Q: What does RPBE ΔSCF on r2SCAN+rVV10 geometries give for a Si atom (in C3H9Si; bonded to 3 C, and to 3 Co of the surface) of the adsorbed product of the step SiHMe3 → SiMe3* + H* on Co(0001) (clean surface) (adsorbate coverage of 1.19 per nm²) (remark: not checked against measurements; the product may have lower forms)?
A: The core-level Si 2p3/2 binding-energy shift (relative to Si bonded to H and 3 C in gaseous SiHMe3, after adding the adsorbate-free surface's work function) is -1.64 eV.